r²SCAN gives Zn4O3S (I-42m) (-0.8% uniaxial strain along [110]) a V/N of 13.4 Å³/atom.
TASK predicts that Be3 Pb3 S2 Se4 (Cm, no. 8) (remark: doubtful) has an effective mass of electrons of 1.06 m₀.
PET-OMat-S (machine-learned potential) gives yttrium boride (YB6) (Pm-3m, no. 221) ((110) biaxial strain, ε∥ = +2%, ε⊥ = 0) an energy difference ΔE with respect to the unstrained lattice of 9.084 meV atom⁻¹ and an average in-plane stress (σxx + σyy)/2 (tensile > 0) of 6.965 GPa.
PET-MAD-S 1.6 (machine-learned potential) gives Sr3Mg2Ag2Bi4 (P-3m1) an E_form of -0.74 eV atom⁻¹.